Simulation summary

Crystal	Symmetry	Case	Method	Remark	Result
Ba2ScO4	I4/mmm	-	r²SCAN	-	cell volume per atom 16.5 Å³ per atom
tetragonal Sr2Pd3AgBi4	#115	neutral O interstitial, 30-atom cell, μi = μi(pure element)	GGA-PBEsol	-	E_form -1.75 eV
Au2AgIn	I-4m2	-	HSE	doubtful: it includes the strain energy of another functional's geometry	ΔHf -0.16 eV/atom
Sc3SnO	P4/mbm	(100) surface, 12.3 Å film	optB88-vdW	-	work function 2.04 eV
rhombohedral Ca2RuZn3	#166	neutral H interstitial, 24-atom cell, μi = μi(pure element)	SG4	doubtful: it includes the strain energy of another functional's geometry	E_form -0.31 eV
monoclinic Y12SiGeTe6Se4	#12	-	PET-MAD-S 1.6 (machine-learned potential)	-	cell volume per atom 26.9 Å³ per atom
W3Te4	-	slab cut parallel to the (10-11) plane, ≈14 Å thick, Te → Se substitution at the outermost Te sites	TASK	-	work function 4.71 eV
Cd6Se5Te	Pm	As substituting for Se (site 3 of 5), 1 in 10	HSE	-	calculated highest occupied to lowest unoccupied eigenvalue gap 0.000 eV
monoclinic Ti4MoBi	#12	-	r²SCAN	-	average DOS within approximately ±0.4 eV of the Fermi level 0.766 states/eV per atom
SrRuFeGe2	I-4m2	(100) surface, 8.2 Å film	GGA-PBEsol	-	average DOS within approximately ±0.2 eV of the Fermi level 0.575 states/eV per atom; spin polarization around the Fermi energy -31.40 %; maximum spin magnetic moment on a single atom 2.065 μ_B
In5GaAs2Sb4	C2	(100) surface, 20.1 Å film	BEEF-vdW	-	work function 4.72 eV
orthorhombic BiSbTe3	#31	Pb at the Bi position (6-fold site), 1 of 8 replaced	HSE06+D3(BJ)	-	calculated largest spacing between adjacent energy levels near the Fermi level 0.725 eV; calculated highest occupied to lowest unoccupied eigenvalue gap 0.000 eV
orthorhombic HfTi2SiO8	#35	vanadium at the Ti position (site 2 of 2), 1 of 4 replaced	r2SCAN+rVV10	-	total magnetization of the cell 1 μ_B; maximum spin magnetic moment on a single atom 0.833 μ_B
D019 WCo3	-	Sn at the W position, 1 of 6 replaced	r²SCAN	doubtful	total magnetization of the cell 8.247 μ_B; maximum spin magnetic moment on a single atom 0.630 μ_B
tetragonal Ca5Ge3	#140	Al at the Ge position (9-fold site), 1 of 12 replaced	r2SCAN+SOC	-	average DOS within approximately ±0.4 eV of the Fermi level 0.406 states/eV per atom
rhombohedral Ni2CuAl5	#160	neutral Al-on-Ni antisite defect (6-fold site), 32-atom cell, μi = μi(pure element)	MACE-MPA-0 (machine-learned potential)	-	E_form 1.16 eV
orthorhombic InAl5SbAs5	#25	-	r²SCAN	-	unit-cell parameter a 4.111 Å; unit cell dimension b 4.124 Å; lattice constant c 17.49 Å; crystal density 4.178 g/cm³; nearest-neighbor distance averaged over all atoms 2.500 Å; average distance from In to its 4 nearest neighbors 2.685 Å
tetragonal cadmium cyanamide (110) surface	#122	slab thickness = 3.4 Å	HSE	-	calculated band-gap energy 3.70 eV
Ga4P3Sb	Amm2	Ge substituting for P (site 1 of 2), 8.33% Ge	r²SCAN	-	unit-cell parameter a 3.944 Å; unit cell dimension b 8.007 Å; lattice constant c 11.35 Å; average distance from the dopant site to its 4 nearest neighbors 2.418 Å; relative change in volume per atom 0.595 %
tetragonal Ca2Mg3Y (110) surface	#123	slab thickness = 10.8 Å	GGA-PBEsol	-	work function 3.31 eV
tetragonal SrGaAlSe4 (100) surface	#125	slab thickness = 15.3 Å	r²SCAN	-	IP 6.34 eV
hexagonal Cr4GeC2As	#187	-	PET-OMat-S (machine-learned potential)	-	ΔHf -0.11 eV/atom
rhombohedral LaPdGaAl	#160	-	r²SCAN	-	unit-cell parameter a 4.271 Å; lattice constant c 16.53 Å
Ti2MoC2Si	P-6m2	-	HSE	-	average DOS within approximately ±0.4 eV of the Fermi level 0.326 states/eV per atom